Relaxed structures from a DFT study of these cases:
- a 2-atom Ir cluster on bare monoclinic WO3(001)
- a single Ir adatom on bare monoclinic WO3(001)
- a 3-atom Ir cluster on bare monoclinic WO3(001)
- a 4-atom Ir cluster on bare monoclinic WO3(001)
- a 5-atom Ir cluster on bare monoclinic WO3(001)
- a 6-atom Ir cluster on bare monoclinic WO3(001)

They can include metastable forms and reference structures, such as a clean host or a free molecule. Learned potentials proposed many of the starting structures, and made any amorphous part.

A slab (IrO96W32, net moment 1 μB), relaxed in r2SCAN+rVV10 with the first 64 atoms held:
129
Lattice="10.4162 0 0 -0.0416 10.4161 0 0 0 34.3" pbc="T T F"
O 4.424 1.112 2
O 9.318 1.441 2.007
O 9.612 6.32 2
O 4.089 6.649 2.007
W 4.149 1.048 3.661
W 9.276 1.123 3.662
O 8.126 4.812 3.746
O 2.88 4.854 3.699
W 4.048 6.331 3.662
W 9.336 6.256 3.661
O 2.897 10.02 3.746
O 8.067 10.062 3.699
O 2.665 2.281 3.782
O 5.56 5.126 3.781
O 7.852 7.489 3.782
O 0.332 10.335 3.781
O 7.857 2.3 4.171
O 0.109 2.528 4.24
O 5.28 2.56 4.194
O 0.368 5.108 4.168
O 2.628 7.508 4.171
O 5.297 7.736 4.24
O 0.051 7.768 4.194
O 5.555 10.316 4.168
W 1.564 3.659 4.407
W 6.673 3.763 4.408
W 6.751 8.867 4.407
W 1.444 8.971 4.408
O 9.296 0.739 5.964
O 3.805 1.02 5.976
O 4.067 5.947 5.964
O 8.992 6.228 5.976
O 1.916 3.687 6.095
O 6.723 4.072 6.104
O 7.103 8.895 6.095
O 1.494 9.28 6.104
W 4.214 0.994 7.665
W 9.344 1.102 7.664
O 0.459 2.131 7.727
O 5.624 2.179 7.666
O 8.207 2.538 7.728
O 0.05 4.708 7.725
W 9.402 6.202 7.665
W 4.115 6.31 7.664
O 5.646 7.339 7.727
O 0.395 7.387 7.666
O 2.978 7.746 7.728
O 5.237 9.916 7.725
O 3.039 2.491 8.233
O 5.211 4.751 8.222
O 2.626 5.152 8.223
O 8.226 7.699 8.233
O -0.018 9.959 8.222
O 7.813 10.36 8.223
W 1.601 3.622 8.293
W 6.707 3.694 8.293
O 7.883 5.107 8.284
W 6.788 8.83 8.293
W 1.478 8.902 8.293
O 2.654 10.315 8.284
O 4.554 1.029 9.857
O 9.432 1.367 9.868
O 9.741 6.237 9.857
O 4.203 6.575 9.868
O 6.735 3.249 9.978
O 1.195 3.601 9.992
O 1.509 8.454 9.976
O 6.367 8.807 9.984
W 9.463 0.894 11.544
W 4.132 0.993 11.544
O 3.062 4.716 11.546
W 4.242 6.112 11.545
O 8.237 9.924 11.515
O 2.717 2.139 11.556
O 8.32 4.666 11.603
O 5.754 5.089 11.608
W 9.31 6.204 11.552
O 7.9 7.352 11.564
O 3.094 9.877 11.603
O 0.52 10.292 11.603
O 7.972 2.086 12.126
O 5.291 2.496 12.139
O 0.487 5.121 12.15
O 2.745 7.29 12.114
O 0.064 7.697 12.124
O 5.667 10.351 12.134
O 0.134 2.436 12.18
W 6.823 3.502 12.183
W 1.521 3.618 12.156
O 5.313 7.655 12.178
W 1.594 8.704 12.173
W 6.703 8.842 12.164
O 9.439 0.476 13.684
O 3.738 0.963 13.727
O 4.255 5.747 13.71
O 8.925 6.201 13.709
O 2.022 3.515 13.841
O 7.147 8.82 13.845
O 6.885 3.906 13.883
O 1.663 9.084 13.87
O 0.039 4.509 15.179
W 9.492 0.806 15.38
W 4.099 0.952 15.412
W 4.296 6.074 15.404
W 9.321 6.311 15.406
O 0.461 7.24 15.514
O 0.512 1.957 15.573
O 5.583 2.114 15.564
O 8.297 2.281 15.583
O 5.677 7.306 15.579
O 5.305 9.975 15.623
O 3.109 7.515 15.711
W 1.611 3.555 15.989
O 2.778 4.999 15.957
O 0.113 9.829 16.03
O 3.066 2.342 16.146
W 6.838 3.398 16.126
O 5.432 4.752 16.09
O 8.269 7.617 16.058
O 2.793 10.18 16.144
O 7.976 10.236 16.088
W 1.654 8.675 16.174
W 6.714 8.839 16.157
O 8.174 4.939 16.262
Ir 9.962 4.384 17.05
O 6.86 3.083 17.787
O 1.227 3.606 17.784
O 1.58 8.354 17.827
O 6.429 8.756 17.818

A slab (IrO96W32, net moment 0.2 μB), relaxed in r2SCAN+rVV10 with the first 64 atoms held:
129
Lattice="10.4162 0 0 -0.0416 10.4161 0 0 0 34.3" pbc="T T F"
O 4.424 1.112 2
O 9.318 1.441 2.007
O 9.612 6.32 2
O 4.089 6.649 2.007
W 4.149 1.048 3.661
W 9.276 1.123 3.662
O 8.126 4.812 3.746
O 2.88 4.854 3.699
W 4.048 6.331 3.662
W 9.336 6.256 3.661
O 2.897 10.02 3.746
O 8.067 10.062 3.699
O 2.665 2.281 3.782
O 5.56 5.126 3.781
O 7.852 7.489 3.782
O 0.332 10.335 3.781
O 7.857 2.3 4.171
O 0.109 2.528 4.24
O 5.28 2.56 4.194
O 0.368 5.108 4.168
O 2.628 7.508 4.171
O 5.297 7.736 4.24
O 0.051 7.768 4.194
O 5.555 10.316 4.168
W 1.564 3.659 4.407
W 6.673 3.763 4.408
W 6.751 8.867 4.407
W 1.444 8.971 4.408
O 9.296 0.739 5.964
O 3.805 1.02 5.976
O 4.067 5.947 5.964
O 8.992 6.228 5.976
O 1.916 3.687 6.095
O 6.723 4.072 6.104
O 7.103 8.895 6.095
O 1.494 9.28 6.104
W 4.214 0.994 7.665
W 9.344 1.102 7.664
O 0.459 2.131 7.727
O 5.624 2.179 7.666
O 8.207 2.538 7.728
O 0.05 4.708 7.725
W 9.402 6.202 7.665
W 4.115 6.31 7.664
O 5.646 7.339 7.727
O 0.395 7.387 7.666
O 2.978 7.746 7.728
O 5.237 9.916 7.725
O 3.039 2.491 8.233
O 5.211 4.751 8.222
O 2.626 5.152 8.223
O 8.226 7.699 8.233
O -0.018 9.959 8.222
O 7.813 10.36 8.223
W 1.601 3.622 8.293
W 6.707 3.694 8.293
O 7.883 5.107 8.284
W 6.788 8.83 8.293
W 1.478 8.902 8.293
O 2.654 10.315 8.284
O 4.554 1.029 9.857
O 9.432 1.367 9.868
O 9.741 6.237 9.857
O 4.203 6.575 9.868
O 6.742 3.258 9.982
O 1.206 3.602 9.998
O 1.517 8.462 9.979
O 6.379 8.807 9.988
W 4.179 1.018 11.549
W 9.457 0.951 11.551
O 2.723 2.146 11.582
O 3.034 4.741 11.594
O 8.292 4.694 11.64
O 5.703 5.053 11.634
W 4.237 6.171 11.554
W 9.357 6.23 11.556
O 7.907 7.359 11.589
O 3.067 9.906 11.642
O 8.211 9.951 11.557
O 0.47 10.256 11.624
O 7.974 2.1 12.133
O 5.31 2.473 12.136
O 2.745 7.302 12.122
O 0.084 7.673 12.118
O 5.624 10.309 12.145
O 0.152 2.415 12.178
W 1.566 3.622 12.157
W 6.84 3.554 12.188
O 0.443 5.08 12.161
O 5.33 7.633 12.171
W 1.611 8.757 12.177
W 6.749 8.844 12.171
O 9.437 0.476 13.714
O 4.257 5.759 13.75
O 8.908 6.228 13.738
O 3.726 0.985 13.761
O 2.012 3.523 13.874
O 6.876 3.909 13.908
O 7.133 8.82 13.875
O 1.642 9.085 13.893
O 0.022 4.528 15.193
W 9.495 0.812 15.397
W 4.084 0.966 15.438
W 4.293 6.079 15.434
W 9.303 6.324 15.424
O 0.45 7.242 15.546
O 0.508 1.967 15.59
O 5.584 2.116 15.601
O 8.299 2.297 15.577
O 5.663 7.316 15.632
O 5.289 9.984 15.632
O 3.104 7.537 15.698
W 1.598 3.576 15.971
O 2.77 5.026 15.991
W 6.845 3.402 16.119
O 5.436 4.748 16.099
O 8.256 7.635 16.082
O 0.104 9.833 16.052
O 7.966 10.259 16.11
O 3.07 2.366 16.152
W 1.648 8.677 16.163
W 6.711 8.86 16.161
O 2.773 10.202 16.157
O 8.174 4.955 16.289
Ir 9.967 4.378 17.067
O 6.888 3.092 17.783
O 1.227 3.592 17.779
O 1.591 8.351 17.818
O 6.426 8.79 17.824

A slab (IrO96W32, net moment 0.2 μB), relaxed in r2SCAN+rVV10 with the first 64 atoms held:
129
Lattice="10.4162 0 0 -0.0416 10.4161 0 0 0 34.3" pbc="T T F"
O 4.424 1.112 2
O 9.318 1.441 2.007
O 9.612 6.32 2
O 4.089 6.649 2.007
W 4.149 1.048 3.661
W 9.276 1.123 3.662
O 8.126 4.812 3.746
O 2.88 4.854 3.699
W 4.048 6.331 3.662
W 9.336 6.256 3.661
O 2.897 10.02 3.746
O 8.067 10.062 3.699
O 2.665 2.281 3.782
O 5.56 5.126 3.781
O 7.852 7.489 3.782
O 0.332 10.335 3.781
O 7.857 2.3 4.171
O 0.109 2.528 4.24
O 5.28 2.56 4.194
O 0.368 5.108 4.168
O 2.628 7.508 4.171
O 5.297 7.736 4.24
O 0.051 7.768 4.194
O 5.555 10.316 4.168
W 1.564 3.659 4.407
W 6.673 3.763 4.408
W 6.751 8.867 4.407
W 1.444 8.971 4.408
O 9.296 0.739 5.964
O 3.805 1.02 5.976
O 4.067 5.947 5.964
O 8.992 6.228 5.976
O 1.916 3.687 6.095
O 6.723 4.072 6.104
O 7.103 8.895 6.095
O 1.494 9.28 6.104
W 4.214 0.994 7.665
W 9.344 1.102 7.664
O 0.459 2.131 7.727
O 5.624 2.179 7.666
O 8.207 2.538 7.728
O 0.05 4.708 7.725
W 9.402 6.202 7.665
W 4.115 6.31 7.664
O 5.646 7.339 7.727
O 0.395 7.387 7.666
O 2.978 7.746 7.728
O 5.237 9.916 7.725
O 3.039 2.491 8.233
O 5.211 4.751 8.222
O 2.626 5.152 8.223
O 8.226 7.699 8.233
O -0.018 9.959 8.222
O 7.813 10.36 8.223
W 1.601 3.622 8.293
W 6.707 3.694 8.293
O 7.883 5.107 8.284
W 6.788 8.83 8.293
W 1.478 8.902 8.293
O 2.654 10.315 8.284
O 4.554 1.029 9.857
O 9.432 1.367 9.868
O 9.741 6.237 9.857
O 4.203 6.575 9.868
O 6.769 3.256 9.977
O 1.17 3.602 9.982
O 1.535 8.481 9.99
O 6.384 8.804 9.995
W 9.454 0.949 11.548
W 4.172 1.072 11.547
O 2.704 2.17 11.533
O 3.009 4.751 11.545
O 8.211 9.949 11.55
O 5.715 5.056 11.611
W 4.234 6.139 11.561
W 9.37 6.247 11.551
O 7.906 7.355 11.607
O 0.468 10.268 11.62
O 8.308 4.701 11.668
O 3.059 9.935 11.707
O 5.321 2.497 12.067
O 0.434 5.102 12.148
O 0.088 7.693 12.076
W 6.728 8.848 12.146
O 5.619 10.308 12.141
O 7.974 2.082 12.152
O 0.131 2.408 12.198
W 1.54 3.63 12.165
W 6.869 3.56 12.188
O 2.75 7.328 12.157
O 5.337 7.629 12.194
W 1.621 8.77 12.165
O 3.782 1.199 13.676
O 4.224 5.604 13.707
O 9.44 0.398 13.8
O 9.014 6.253 13.776
O 1.955 3.573 13.858
O 6.874 3.87 13.904
O 7.184 8.854 13.862
O 1.514 9.108 13.908
O 5.478 7.482 15.211
O 2.711 7.284 15.298
W 4.122 1.097 15.354
W 4.246 5.825 15.442
O 5.526 10.258 15.406
W 9.455 0.782 15.47
W 9.29 6.202 15.469
O 0.238 2.197 15.562
O 0.324 4.954 15.568
O 8.105 2.076 15.679
O 5.435 2.377 15.737
O 0.153 7.518 15.886
W 6.676 8.828 15.937
O 2.946 10.142 15.856
W 1.625 8.712 16.005
O 2.85 2.23 16.122
W 1.457 3.55 16.146
O 8.286 4.777 16.148
O 5.649 4.922 16.129
O 7.955 7.375 16.066
W 6.928 3.444 16.234
O 2.953 4.781 16.159
O 8.106 9.995 16.23
O 0.312 10.087 16.242
Ir 4.1 7.969 16.587
O 5.858 8.626 17.526
O 2.266 8.339 17.629
O 1.084 3.557 17.792
O 6.928 3.18 17.899

A slab (IrO96W32), relaxed in PBEsol with the first 64 atoms held:
129
Lattice="10.4162 0 0 -0.0416 10.4161 0 0 0 34.3" pbc="T T F"
O 4.424 1.112 2
O 9.318 1.441 2.007
O 9.612 6.32 2
O 4.089 6.649 2.007
W 4.149 1.048 3.661
W 9.276 1.123 3.662
O 8.126 4.812 3.746
O 2.88 4.854 3.699
W 4.048 6.331 3.662
W 9.336 6.256 3.661
O 2.897 10.02 3.746
O 8.067 10.062 3.699
O 2.665 2.281 3.782
O 5.56 5.126 3.781
O 7.852 7.489 3.782
O 0.332 10.335 3.781
O 7.857 2.3 4.171
O 0.109 2.528 4.24
O 5.28 2.56 4.194
O 0.368 5.108 4.168
O 2.628 7.508 4.171
O 5.297 7.736 4.24
O 0.051 7.768 4.194
O 5.555 10.316 4.168
W 1.564 3.659 4.407
W 6.673 3.763 4.408
W 6.751 8.867 4.407
W 1.444 8.971 4.408
O 9.296 0.739 5.964
O 3.805 1.02 5.976
O 4.067 5.947 5.964
O 8.992 6.228 5.976
O 1.916 3.687 6.095
O 6.723 4.072 6.104
O 7.103 8.895 6.095
O 1.494 9.28 6.104
W 4.214 0.994 7.665
W 9.344 1.102 7.664
O 0.459 2.131 7.727
O 5.624 2.179 7.666
O 8.207 2.538 7.728
O 0.05 4.708 7.725
W 9.402 6.202 7.665
W 4.115 6.31 7.664
O 5.646 7.339 7.727
O 0.395 7.387 7.666
O 2.978 7.746 7.728
O 5.237 9.916 7.725
O 3.039 2.491 8.233
O 5.211 4.751 8.222
O 2.626 5.152 8.223
O 8.226 7.699 8.233
O -0.018 9.959 8.222
O 7.813 10.36 8.223
W 1.601 3.622 8.293
W 6.707 3.694 8.293
O 7.883 5.107 8.284
W 6.788 8.83 8.293
W 1.478 8.902 8.293
O 2.654 10.315 8.284
O 4.554 1.029 9.857
O 9.432 1.367 9.868
O 9.741 6.237 9.857
O 4.203 6.575 9.868
O 6.737 3.293 9.995
O 1.239 3.597 10.01
O 1.514 8.498 9.992
O 6.408 8.801 9.998
W 4.227 1.012 11.567
W 9.428 0.996 11.57
O 2.751 2.162 11.641
O 3.033 4.762 11.64
W 4.209 6.218 11.572
W 9.403 6.223 11.573
O 7.934 7.375 11.645
O 8.211 9.969 11.596
O 8.277 4.726 11.677
O 5.682 5.066 11.699
O 3.056 9.939 11.683
O 0.451 10.271 11.686
O 7.979 2.137 12.111
O 5.33 2.473 12.136
O 0.445 5.073 12.142
O 2.75 7.339 12.099
O 0.104 7.673 12.111
O 5.633 10.302 12.118
O 0.162 2.424 12.173
W 1.6 3.604 12.174
W 6.824 3.606 12.213
O 5.34 7.643 12.164
W 1.594 8.809 12.196
W 6.785 8.824 12.191
O 9.401 0.552 13.742
O 3.813 0.992 13.797
O 4.234 5.846 13.789
O 8.971 6.245 13.761
O 1.981 3.535 13.917
O 7.096 8.833 13.914
O 1.637 9.062 13.929
O 6.88 3.893 13.95
O 0.008 4.543 15.244
W 9.474 0.847 15.437
W 4.108 0.981 15.492
W 4.271 6.116 15.487
W 9.319 6.326 15.463
O 0.496 1.989 15.634
O 0.445 7.261 15.648
O 5.581 2.151 15.701
O 8.284 2.313 15.673
O 5.636 7.356 15.719
O 3.082 7.549 15.792
O 5.303 10.016 15.751
W 1.601 3.578 16.006
O 2.781 5.028 16.029
O 5.454 4.79 16.127
O 8.24 7.633 16.098
O 0.103 9.861 16.07
O 3.061 2.373 16.19
W 6.839 3.447 16.197
W 1.631 8.718 16.225
W 6.724 8.862 16.235
O 2.77 10.223 16.171
O 7.977 10.26 16.151
O 8.201 4.972 16.362
Ir 9.99 4.38 17.116
O 1.219 3.59 17.832
O 6.87 3.164 17.873
O 1.578 8.443 17.897
O 6.487 8.787 17.913

A slab (IrO96W32), relaxed in rev-vdW-DF2 with the first 64 atoms held:
129
Lattice="10.4162 0 0 -0.0416 10.4161 0 0 0 34.3" pbc="T T F"
O 4.424 1.112 2
O 9.318 1.441 2.007
O 9.612 6.32 2
O 4.089 6.649 2.007
W 4.149 1.048 3.661
W 9.276 1.123 3.662
O 8.126 4.812 3.746
O 2.88 4.854 3.699
W 4.048 6.331 3.662
W 9.336 6.256 3.661
O 2.897 10.02 3.746
O 8.067 10.062 3.699
O 2.665 2.281 3.782
O 5.56 5.126 3.781
O 7.852 7.489 3.782
O 0.332 10.335 3.781
O 7.857 2.3 4.171
O 0.109 2.528 4.24
O 5.28 2.56 4.194
O 0.368 5.108 4.168
O 2.628 7.508 4.171
O 5.297 7.736 4.24
O 0.051 7.768 4.194
O 5.555 10.316 4.168
W 1.564 3.659 4.407
W 6.673 3.763 4.408
W 6.751 8.867 4.407
W 1.444 8.971 4.408
O 9.296 0.739 5.964
O 3.805 1.02 5.976
O 4.067 5.947 5.964
O 8.992 6.228 5.976
O 1.916 3.687 6.095
O 6.723 4.072 6.104
O 7.103 8.895 6.095
O 1.494 9.28 6.104
W 4.214 0.994 7.665
W 9.344 1.102 7.664
O 0.459 2.131 7.727
O 5.624 2.179 7.666
O 8.207 2.538 7.728
O 0.05 4.708 7.725
W 9.402 6.202 7.665
W 4.115 6.31 7.664
O 5.646 7.339 7.727
O 0.395 7.387 7.666
O 2.978 7.746 7.728
O 5.237 9.916 7.725
O 3.039 2.491 8.233
O 5.211 4.751 8.222
O 2.626 5.152 8.223
O 8.226 7.699 8.233
O -0.018 9.959 8.222
O 7.813 10.36 8.223
W 1.601 3.622 8.293
W 6.707 3.694 8.293
O 7.883 5.107 8.284
W 6.788 8.83 8.293
W 1.478 8.902 8.293
O 2.654 10.315 8.284
O 4.554 1.029 9.857
O 9.432 1.367 9.868
O 9.741 6.237 9.857
O 4.203 6.575 9.868
O 6.737 3.261 9.997
O 1.212 3.596 10.013
O 1.513 8.465 9.994
O 6.383 8.802 10.002
W 4.206 1.004 11.569
W 9.447 0.966 11.569
O 2.703 2.107 11.624
O 3.071 4.706 11.616
W 4.226 6.186 11.571
W 9.383 6.215 11.575
O 7.887 7.319 11.628
O 8.248 9.915 11.575
O 8.327 4.662 11.668
O 5.732 5.084 11.671
O 3.102 9.874 11.672
O 0.501 10.289 11.661
O 7.946 2.069 12.15
O 2.717 7.272 12.136
O 0.058 7.698 12.14
O 0.125 2.441 12.209
O 5.286 2.497 12.161
W 1.588 3.604 12.191
W 6.835 3.57 12.22
O 0.48 5.103 12.177
O 5.303 7.659 12.204
W 1.605 8.774 12.207
W 6.772 8.824 12.202
O 5.664 10.331 12.159
O 9.439 0.471 13.756
O 3.745 0.959 13.81
O 4.258 5.757 13.794
O 8.924 6.206 13.785
O 2.012 3.518 13.926
O 7.146 8.811 13.919
O 1.65 9.08 13.938
O 6.886 3.907 13.955
O 0.007 4.489 15.277
W 9.497 0.81 15.45
W 4.109 0.941 15.497
W 4.296 6.078 15.491
W 9.328 6.297 15.479
O 8.326 2.304 15.627
O 0.488 7.21 15.599
O 0.544 1.933 15.655
O 5.619 2.087 15.65
O 5.704 7.283 15.696
O 5.289 9.941 15.704
O 3.135 7.549 15.76
W 1.621 3.55 16.051
O 2.769 5.029 16.057
O 8.297 7.636 16.15
O 0.095 9.8 16.123
O 3.11 2.368 16.228
W 6.851 3.4 16.2
O 5.437 4.723 16.176
W 1.646 8.674 16.244
W 6.738 8.833 16.248
O 2.766 10.208 16.238
O 7.964 10.263 16.188
O 8.188 4.955 16.395
Ir 9.985 4.357 17.17
O 6.892 3.054 17.871
O 1.246 3.563 17.876
O 1.596 8.326 17.909
O 6.445 8.759 17.924

A slab (Ir2O96W32), relaxed in r2SCAN+rVV10 with the first 64 atoms held:
130
Lattice="10.4162 0 0 -0.0416 10.4161 0 0 0 34.3" pbc="T T F"
O 4.424 1.112 2
O 9.318 1.441 2.007
O 9.612 6.32 2
O 4.089 6.649 2.007
W 4.149 1.048 3.661
W 9.276 1.123 3.662
O 8.126 4.812 3.746
O 2.88 4.854 3.699
W 4.048 6.331 3.662
W 9.336 6.256 3.661
O 2.897 10.02 3.746
O 8.067 10.062 3.699
O 2.665 2.281 3.782
O 5.56 5.126 3.781
O 7.852 7.489 3.782
O 0.332 10.335 3.781
O 7.857 2.3 4.171
O 0.109 2.528 4.24
O 5.28 2.56 4.194
O 0.368 5.108 4.168
O 2.628 7.508 4.171
O 5.297 7.736 4.24
O 0.051 7.768 4.194
O 5.555 10.316 4.168
W 1.564 3.659 4.407
W 6.673 3.763 4.408
W 6.751 8.867 4.407
W 1.444 8.971 4.408
O 9.296 0.739 5.964
O 3.805 1.02 5.976
O 4.067 5.947 5.964
O 8.992 6.228 5.976
O 1.916 3.687 6.095
O 6.723 4.072 6.104
O 7.103 8.895 6.095
O 1.494 9.28 6.104
W 4.214 0.994 7.665
W 9.344 1.102 7.664
O 0.459 2.131 7.727
O 5.624 2.179 7.666
O 8.207 2.538 7.728
O 0.05 4.708 7.725
W 9.402 6.202 7.665
W 4.115 6.31 7.664
O 5.646 7.339 7.727
O 0.395 7.387 7.666
O 2.978 7.746 7.728
O 5.237 9.916 7.725
O 3.039 2.491 8.233
O 5.211 4.751 8.222
O 2.626 5.152 8.223
O 8.226 7.699 8.233
O -0.018 9.959 8.222
O 7.813 10.36 8.223
W 1.601 3.622 8.293
W 6.707 3.694 8.293
O 7.883 5.107 8.284
W 6.788 8.83 8.293
W 1.478 8.902 8.293
O 2.654 10.315 8.284
O 4.554 1.029 9.857
O 9.432 1.367 9.868
O 9.741 6.237 9.857
O 4.203 6.575 9.868
O 6.74 3.255 9.978
O 1.177 3.618 9.985
O 1.528 8.443 9.971
O 6.36 8.819 9.986
W 4.11 1.018 11.541
O 2.699 2.151 11.515
O 3.066 4.725 11.499
W 4.238 6.122 11.545
W 9.306 6.231 11.541
O 7.882 7.359 11.522
O 8.223 9.932 11.53
W 9.482 0.894 11.572
O 8.312 4.692 11.628
O 5.75 5.105 11.58
O 3.097 9.876 11.624
O 0.534 10.286 11.558
O 7.961 2.115 12.103
O 5.28 2.5 12.083
W 6.811 3.513 12.144
W 1.519 3.664 12.123
O 0.47 5.15 12.121
O 2.736 7.276 12.144
O 0.054 7.719 12.1
O 5.29 7.669 12.142
W 6.693 8.845 12.13
O 0.155 2.455 12.184
W 1.601 8.71 12.178
O 5.662 10.342 12.167
O 9.512 0.431 13.649
O 3.703 1.088 13.684
O 8.954 6.259 13.708
O 2.081 3.723 13.788
O 4.322 5.683 13.794
O 7.135 8.644 13.83
O 6.774 3.931 13.856
O 1.644 9.085 13.874
O 8.452 2.434 14.672
O 0.681 2.107 14.951
O 5.448 9.989 15.126
W 9.66 0.842 15.385
W 4.134 1.036 15.357
W 9.27 6.276 15.405
O 0.292 4.929 15.46
W 4.301 5.813 15.521
O 5.653 2.103 15.604
O 2.924 7.327 15.637
O 0.204 7.522 15.717
W 7.302 3.171 15.827
O 8.256 9.881 15.818
W 1.407 3.514 15.858
W 6.585 8.786 15.898
O 5.389 7.362 15.982
O 3.02 2.276 16.057
O 5.569 4.688 16.065
O 2.856 4.817 16.141
O 8.224 4.856 16.068
O 7.988 7.4 16.072
O 3.103 10.038 16.091
O 0.463 10.168 16.102
W 1.768 8.635 16.162
Ir 7.792 0.924 17.075
Ir 9.405 2.749 17.39
O 6.486 9.546 17.493
O 0.903 3.127 17.564
O 7.46 2.792 17.808
O 1.741 8.397 17.834

A slab (Ir2O96W32, net moment 0.1 μB), relaxed in r2SCAN+rVV10 with the first 64 atoms held:
130
Lattice="10.4162 0 0 -0.0416 10.4161 0 0 0 34.3" pbc="T T F"
O 4.424 1.112 2
O 9.318 1.441 2.007
O 9.612 6.32 2
O 4.089 6.649 2.007
W 4.149 1.048 3.661
W 9.276 1.123 3.662
O 8.126 4.812 3.746
O 2.88 4.854 3.699
W 4.048 6.331 3.662
W 9.336 6.256 3.661
O 2.897 10.02 3.746
O 8.067 10.062 3.699
O 2.665 2.281 3.782
O 5.56 5.126 3.781
O 7.852 7.489 3.782
O 0.332 10.335 3.781
O 7.857 2.3 4.171
O 0.109 2.528 4.24
O 5.28 2.56 4.194
O 0.368 5.108 4.168
O 2.628 7.508 4.171
O 5.297 7.736 4.24
O 0.051 7.768 4.194
O 5.555 10.316 4.168
W 1.564 3.659 4.407
W 6.673 3.763 4.408
W 6.751 8.867 4.407
W 1.444 8.971 4.408
O 9.296 0.739 5.964
O 3.805 1.02 5.976
O 4.067 5.947 5.964
O 8.992 6.228 5.976
O 1.916 3.687 6.095
O 6.723 4.072 6.104
O 7.103 8.895 6.095
O 1.494 9.28 6.104
W 4.214 0.994 7.665
W 9.344 1.102 7.664
O 0.459 2.131 7.727
O 5.624 2.179 7.666
O 8.207 2.538 7.728
O 0.05 4.708 7.725
W 9.402 6.202 7.665
W 4.115 6.31 7.664
O 5.646 7.339 7.727
O 0.395 7.387 7.666
O 2.978 7.746 7.728
O 5.237 9.916 7.725
O 3.039 2.491 8.233
O 5.211 4.751 8.222
O 2.626 5.152 8.223
O 8.226 7.699 8.233
O -0.018 9.959 8.222
O 7.813 10.36 8.223
W 1.601 3.622 8.293
W 6.707 3.694 8.293
O 7.883 5.107 8.284
W 6.788 8.83 8.293
W 1.478 8.902 8.293
O 2.654 10.315 8.284
O 4.554 1.029 9.857
O 9.432 1.367 9.868
O 9.741 6.237 9.857
O 4.203 6.575 9.868
O 6.745 3.267 9.988
O 1.179 3.605 9.982
O 1.501 8.453 9.979
O 6.395 8.789 9.996
W 9.47 0.899 11.543
O 2.718 2.157 11.541
O 3.068 4.718 11.516
W 4.232 6.112 11.544
W 9.342 6.183 11.544
O 8.267 9.905 11.525
W 4.112 0.981 11.574
O 8.347 4.652 11.596
O 5.759 5.102 11.63
O 7.9 7.305 11.597
O 3.076 9.855 11.594
O 0.538 10.302 11.606
O 7.966 2.081 12.101
O 5.32 2.514 12.12
W 6.833 3.507 12.147
O 0.504 5.153 12.104
O 2.725 7.297 12.111
O 0.04 7.712 12.08
W 6.716 8.814 12.13
O 5.707 10.325 12.111
O 0.131 2.451 12.167
W 1.526 3.623 12.151
O 5.306 7.664 12.166
W 1.573 8.704 12.164
O 3.787 0.953 13.607
O 9.486 0.56 13.658
O 4.179 5.78 13.7
O 1.966 3.639 13.83
O 9.088 6.126 13.836
O 7.225 8.691 13.826
O 6.99 3.962 13.867
O 1.512 8.996 13.904
O 5.763 2.147 14.976
O 5.375 9.819 15.084
W 4.369 0.943 15.312
W 9.509 0.906 15.352
W 4.184 6.089 15.399
O 0.563 2.042 15.537
W 9.343 6.038 15.54
O 2.987 7.54 15.583
O 8.379 2.365 15.68
O 0.186 4.703 15.712
O 5.584 7.271 15.736
O 2.696 10.254 15.786
O 3.247 2.424 15.892
W 6.782 3.453 15.894
O 5.375 4.688 15.939
W 6.802 8.767 15.887
O 7.99 10.251 15.858
O 0.337 7.279 15.994
W 1.716 3.476 16.131
O 2.825 5.045 16.13
O 8.184 7.527 16.108
W 1.548 8.7 16.067
O 0.092 9.94 16.089
O 8.019 4.914 16.245
O 6.278 2.631 17.441
O 6.301 9.275 17.544
Ir 3.567 10.373 17.559
Ir 5.789 0.751 17.741
O 1.454 3.33 17.795
O 2.01 8.906 17.77
